Calculated properties

According to HSE06, K2PtI5 (potassium platinum iodide) (space group P4/m, tetragonal) has a calculated bandgap energy of 0.50 eV.
At the r2SCAN level, Na2Pb2Ge2O7 (space group P-3, trigonal) shows a calculated bandgap energy of 3.15 eV.
According to HSE06, Bi2InTe3Cl3 (space group R3, rhombohedral) has a calculated bandgap energy of 2.40 eV.
At the HSE06 level, PbScSnF7 (lead scandium tin fluoride) (space group P4/nmm, tetragonal) shows a calculated bandgap energy of 1.17 eV.
When Nd2O3 (P-3m1) is measured, the band gap is 4.4 eV. According to HSE06, neodymia (Nd2O3) (space group R-3c, rhombohedral) (remark: 4f levels left out) has a calculated bandgap energy of 5.26 eV.
At the HSE06 level, AlSeCl (space group Pmn2_1, orthorhombic) shows a calculated bandgap energy of 4.65 eV.
According to PBE, Mo9P (molybdenum phosphide) (space group I4/mmm, tetragonal) has a calculated bandgap energy of 0.00 eV.
At the r2SCAN level, LuZnAl (space group P63mc) shows a calculated bandgap energy of 0.00 eV.